Simulation summary

| Crystal | Case | Method | Remark | Standard Gibbs energy change (ΔG°, 25 °C) [kJ/mol] |
|---|---|---|---|---|
| aqueous conversion of [Ce(C10H12N2O8)(H2O)2]⁻ (distorted dodecahedral, doublet, ligand bound by 2 amine N and 4 carboxyl O) to [Ce(C10H12N2O8)(H2O)]⁻ (pentagonal bipyramidal, doublet, ligand bound by 2 amine N and 4 carboxyl O) | balanced by liquid water; ligand, in any protonation state: ethylenediaminetetraacetate | r2SCAN-D4/SMD//B3LYP-D4 with no outer waters | not checked against measurements; Ce's f orbital was held fixed, which can move it by several kJ/mol | 2.1 |
| aqueous conversion of [VO2(H2PO4)(H2O)3] (distorted octahedral, singlet, ligand bound by 1 phosphoryl O, protonated at phosphoryl O ×2) to [VO2(H2PO4)(H2O)2] (trigonal bipyramidal, singlet, ligand bound by 1 phosphoryl O, protonated at phosphoryl O ×2) | balanced by liquid water; ligand, in any protonation state: phosphate | ωB97M-V/SMD//B3LYP-D4 with no outer waters | not checked against measurements | -10.1 |
| the aqueous conversion of [Fe(HP2O7)(OH)(H2O)3]⁻ (octahedral, sextet, ligand bound by 2 phosphoryl O, protonated at phosphoryl O) to [Fe(H2P2O7)(OH)2(H2O)2]⁻ (octahedral, sextet, ligand bound by 2 phosphoryl O, protonated at phosphoryl O ×2) | balanced by liquid water; ligand, in any protonation state: pyrophosphate | LC-ωPBE-D3(BJ)/SMD//B3LYP-D4 with no outer waters | not checked against measurements | 5.6 |
| aqueous conversion of [Pb(NO3)2(H2O)2] (roughly pentagonal pyramidal, singlet, ligand bound by 4 O) to [Pb(NO3)2(H2O)4] (pentagonal pyramidal, singlet, ligand bound by 2 O) | balanced by liquid water; ligand, in any protonation state: nitrate | r2SCAN-D4/SMD//B3LYP-D4 with no outer waters | not checked against measurements; a structure keeps a stray imaginary mode | 14.7 |
| the aqueous conversion of [Fe(C2H5O7P2)(OH)(H2O)3]⁻ (octahedral, sextet, ligand bound by 2 phosphoryl O, protonated at alcohol O and phosphoryl O) to [Fe(C2H5O7P2)(OH)(H2O)2]⁻ (trigonal bipyramidal, sextet, ligand bound by 2 phosphoryl O, protonated at alcohol O and phosphoryl O) | balanced by liquid water; ligand, in any protonation state: 1-hydroxyethane-1,1-diphosphonate | ωB97M-V/SMD//B3LYP-D4 with no outer waters | not checked against measurements | 10.4 |
| the aqueous conversion of [RuF3(OH)2(H2O)]⁻ (octahedral, triplet) to [RuF3(OH)2(H2O)]⁻ (octahedral, singlet) | - | r2SCAN-D4/SMD//B3LYP-D4 with no outer waters | not checked against measurements | 68.2 |
| aqueous conversion of [V(OH)2(H2O)4]⁺ (octahedral, triplet) to [V(OH)2(H2O)3]⁺ (trigonal bipyramidal, triplet) | water in the balanced reaction taken as liquid | PBE0-D3(BJ)/SMD//B3LYP-D4 with no outer waters | not checked against measurements | -0.3 |
| aqueous conversion of [Pb(C2H4NO2)(H2O)3]⁺ (roughly square pyramidal, singlet, ligand bound by 1 amine N and 1 carboxyl O) to [Pb(C2H4NO2)(H2O)2]⁺ (seesaw, singlet, ligand bound by 1 amine N and 1 carboxyl O) | balanced by liquid water; ligand, in any protonation state: glycinate | LC-ωPBE-D3(BJ)/SMD//B3LYP-D4 with no outer waters | not checked against measurements | -10.1 |
| the aqueous conversion of [Ce(C5H7O2)(OH)(H2O)5]⁺ (dodecahedral, doublet, ligand bound by 2 carbonyl O) to [Ce(C5H7O2)(OH)(H2O)4]⁺ (pentagonal bipyramidal, doublet, ligand bound by 2 carbonyl O) | balanced by liquid water; ligand, in any protonation state: acetylacetonate | r2SCAN-D4/SMD//B3LYP-D4 with no outer waters | not checked against measurements; Ce's f orbital was held fixed, which can move it by several kJ/mol | 0.8 |
| aqueous conversion of [Ni(C2F3O2)(H2O)5]⁺ (octahedral, triplet, ligand bound by 1 carboxyl O) to [Ni(C2F3O2)(H2O)4]⁺ (octahedral, triplet, ligand bound by 2 carboxyl O) | balanced by liquid water; ligand, in any protonation state: trifluoroacetate | LC-ωPBE-D3(BJ)/SMD//B3LYP-D4 with no outer waters | not checked against measurements | 17.2 |
| aqueous conversion of [Ni(NO3)(OH)(H2O)4] (octahedral, triplet, ligand bound by 1 O) to [Ni(NO3)(OH)(H2O)3] (octahedral, triplet, ligand bound by 2 O) | balanced by liquid water; ligand, in any protonation state: nitrate | r2SCAN-D4/SMD//B3LYP-D4 with no outer waters | not checked against measurements | -3.7 |
| aqueous conversion of [La(OH)4(H2O)]⁻ (distorted trigonal bipyramidal, singlet) to [La(OH)4]⁻ (tetrahedral, singlet) | water in the balanced reaction taken as liquid | ωB97M-V/SMD//B3LYP-D4 with no outer waters | not checked against measurements | 1.1 |
| aqueous conversion of [Ta(HCO3)(OH)4(H2O)] (distorted octahedral, singlet, ligand bound by 1 O, protonated at O) to [Ta(CO3)(OH)3(H2O)2] (pentagonal bipyramidal, singlet, ligand bound by 2 O) | balanced by liquid water; ligand, in any protonation state: carbonate | ωB97M-V/SMD//B3LYP-D4 with no outer waters | not checked against measurements | 3.6 |
| aqueous conversion of [CrCl(H2O)4]⁺ (square pyramidal, quintet) to [CrCl(H2O)5]⁺ (octahedral, quintet) | water in the balanced reaction taken as liquid | ωB97M-V/SMD//B3LYP-D4 with no outer waters | not checked against measurements | 1.5 |
| the aqueous conversion of [Sr(H3SiO4)(H2O)6]⁺ (distorted dodecahedral, singlet, ligand bound by 1 O and 1 OH, protonated at O ×2 and coordinated O) to [Sr(H3SiO4)(H2O)6]⁺ (pentagonal bipyramidal, singlet, ligand bound by 1 O, protonated at O ×3) | ligand, in any protonation state: silicate | LC-ωPBE-D3(BJ)/SMD//B3LYP-D4 with no outer waters | not checked against measurements | 9.1 |
| the aqueous conversion of [In(C2H3N3)(H2O)5]³⁺ (octahedral, singlet, ligand bound by 1 ring N, protonated at ring N) to [In(C2H3N3)(H2O)6]³⁺ (pentagonal bipyramidal, singlet, ligand bound by 1 ring N, protonated at ring N) | balanced by liquid water; ligand, in any protonation state: 1,2,3-triazole | PBE0-D3(BJ)/SMD//B3LYP-D4 with no outer waters | not checked against measurements | 23.1 |
| aqueous conversion of [Hf(C2H5NO2)(OH)2(H2O)3]²⁺ (distorted pentagonal bipyramidal, singlet, ligand bound by 2 carboxyl O, protonated at amine N) to [Hf(C2H5NO2)(OH)2(H2O)4]²⁺ (capped trigonal prismatic, singlet, ligand bound by 1 carboxyl O, protonated at amine N) | balanced by liquid water; ligand, in any protonation state: glycinate | LC-ωPBE-D3(BJ)/SMD//B3LYP-D4 with no outer waters | not checked against measurements | 18.5 |
| aqueous conversion of [Hf(C4H3O6)(OH)(H2O)3] (capped octahedral, singlet, ligand bound by 1 alcohol O and 2 carboxyl O, protonated at alcohol O) to [Hf(C4H4O6)(OH)2(H2O)2] (pentagonal bipyramidal, singlet, ligand bound by 1 alcohol OH and 2 carboxyl O, protonated at alcohol O and coordinated alcohol O) | balanced by liquid water; ligand, in any protonation state: L-tartrate | r2SCAN-D4/SMD//B3LYP-D4 with no outer waters | not checked against measurements | 5.2 |
| aqueous conversion of [VO2(C2H4NO2)(H2O)] (distorted trigonal bipyramidal, singlet, ligand bound by 1 amine N and 1 carboxyl O) to [VO2(C2H4NO2)(H2O)2] (octahedral, singlet, ligand bound by 1 amine N and 1 carboxyl O) | balanced by liquid water; ligand, in any protonation state: glycinate | LC-ωPBE-D3(BJ)/SMD//B3LYP-D4 with no outer waters | not checked against measurements | 18.0 |
| aqueous conversion of [InF2(H2O)4]⁺ (octahedral, singlet) to [InF2(H2O)5]⁺ (pentagonal bipyramidal, singlet) | water in the balanced reaction taken as liquid | ωB97M-V/SMD//B3LYP-D4 with no outer waters | not checked against measurements; a structure keeps a stray imaginary mode | 16.2 |
| aqueous conversion of [TiF2(OH)3(H2O)]⁻ (distorted octahedral, singlet) to [TiOF2(OH)]⁻ (tetrahedral, singlet) | water in the balanced reaction taken as liquid | r2SCAN-D4/SMD//B3LYP-D4 with no outer waters | not checked against measurements | -6.9 |
| aqueous conversion of [Sr(C2H3O2)(H2O)8]⁺ (capped square antiprismatic, singlet, ligand bound by 1 carboxyl O) to [Sr(C2H3O2)(H2O)6]⁺ (dodecahedral, singlet, ligand bound by 2 carboxyl O) | balanced by liquid water; ligand, in any protonation state: acetate | r2SCAN-D4/SMD//B3LYP-D4 with no outer waters | not checked against measurements | -5.3 |
| aqueous conversion of [Mn(OH)4(H2O)2]⁻ (octahedral, quintet) to [Mn(OH)4(H2O)]⁻ (square pyramidal, quintet) | water in the balanced reaction taken as liquid | ωB97M-V/SMD//B3LYP-D4 with no outer waters | not checked against measurements; a structure keeps a stray imaginary mode | -9.2 |
| aqueous conversion of [Mo(OH)3(H2O)3]⁺ (distorted octahedral, triplet) to [MoO(OH)(H2O)4]⁺ (octahedral, singlet) | water in the balanced reaction taken as liquid | PBE0-D3(BJ)/SMD//B3LYP-D4 with no outer waters | not checked against measurements | 23.1 |